Task: estimate the one-shot HSE06 on r2SCAN+rVV10 orbitals and geometries result for a free-standing (-111) film of 6 cation layers cut from monoclinic (P21/c) Hf0.5Zr0.5O2 (Hf and Zr in alternate planes, bare, doped with 1 Ta for Hf and 1 N for O per 44 Å² cell, dopants in the second cation layer) (remark: not checked against measurements).
Answer: solution energy (taking up monoclinic TaON and giving off monoclinic HfO2) 0.300 eV per Ta

Task: estimate the r2SCAN+rVV10 result for an unsupported 6-cation-layer (100) slab cleaved from ferroelectric o-HfO2 (Pca21) (polar axis c, 1×2 cell, bare, doped with 1 Ta for Hf and 1 N for O per 51 Å² cell, dopants in the middle layers) (remark: not checked against measurements; the doped film is only metastable).
Answer: solution energy (taking up monoclinic TaON and giving off monoclinic HfO2) 0.572 eV per Ta and magnitude of the change on doping in the vacuum-level step 0.05 eV